First-principles data

r²SCAN gives the (130) surface of ZrTi2S (Cmcm) an E_surf of 1.85 J/m². r2SCAN+rVV10 gives a (201)-oriented surface of SbSeI (antimony selenoiodide) (Pnma) an E_surf of 0.22 J/m². r2SCAN+D3 gives Nb3Te2(001) surface (I4/mmm) an E_surf of 0.32 J/m². r2SCAN+rVV10 predicts that BiSb15Br48(021) surface (Cm) has an E_surf of 0.18 J/m². r²SCAN gives Bi2GeO5(111) surface (Cmc2_1) an E_surf of 0.87 J/m². r²SCAN gives Cu2PdTi(100) surface (Pmmn) an E_surf of 1.81 J/m². PBEsol predicts that the (20-21) surface of GaTi3N2 (P63/mmc) has an E_surf of 1.93 J/m². r²SCAN predicts that NbLu12Sb3O28(201) surface (C2/m) has an E_surf of 1.19 J/m².